{"formula": "ordered Mg0.2Zn0.8O", "sg": "I-4", "case": "bands: hse06, direction: fastest, kelvin: 600, field: 100, length: 50, alpha: 0.27", "xc": "ensemble Monte Carlo (on r2SCAN's valleys corrected by HSE06, with an input set by hand)", "remark": "with an input chosen by hand", "drift velocity of electrons at 100 kV/cm and 600 K [10⁷ cm/s]": 0.80, "mean energy of electrons at 100 kV/cm and 600 K [eV]": 0.094, "mean velocity of electrons over their first 50 nm at 100 kV/cm and 600 K [10⁷ cm/s]": 0.75, "electron mobility along the field by Monte Carlo at 600 K [cm²/(V s)]": 95}